{"compound": "In2Ga3Al3As8", "space_group": "P3m1", "method": "r²SCAN", "formation energy per atom [eV atom⁻¹]": -0.5}
{"compound": "ordered Ta0.1Nb0.9", "space_group": "P4/mmm", "system": "(001)-plane biaxial strain: -1%", "method": "PBEsol", "average volume per atom [Å³/atom]": 17}
{"compound": "Rb2ScSbTe4", "space_group": "P2/m", "method": "vdW-DF-cx", "formation energy per atom [eV atom⁻¹]": -1.0}
{"compound": "InNbS3", "space_group": "P21/m", "system": "+1% biaxial strain in the (100) plane", "method": "rev-vdW-DF2", "density of states within about 0.2 eV of the Fermi energy [states/eV per atom]": 0.206, "strain energy [meV per atom]": 1.291, "average in-plane stress (σ_xx + σ_yy)/2 (tensile > 0) [GPa]": 1.145}
{"compound": "RbZnP", "space_group": "P-6m2", "method": "r²SCAN", "bulk modulus B [GPa]": 40}
{"compound": "La4OsRhFe2Si8", "space_group": "Cm", "system": "(001)-plane biaxial strain: +1.5%", "method": "r²SCAN", "density of states within about 0.4 eV of the Fermi energy [states/eV per atom]": 0.464, "strain energy [meV per atom]": 6.273, "average in-plane stress (σ_xx + σ_yy)/2 (tensile > 0) [GPa]": 3.582}
{"compound": "SrLaRu2Pb2", "space_group": "P4mm", "method": "r²SCAN", "average volume per atom [Å³/atom]": 27}
{"compound": "Lu2CrAlO6", "space_group": "P4/mmm", "method": "PBEsol", "remark": "not the ground state", "elastic constant C33 [GPa]": 446.1, "elastic constant C44 [GPa]": 83.19, "largest single-site spin moment (m_max) [μ_B]": 2.291, "ν_VRH": 0.277, "longitudinal sound speed in the polycrystalline material [km/s]": 6.537, "shear sound speed (polycrystalline) [km/s]": 3.629}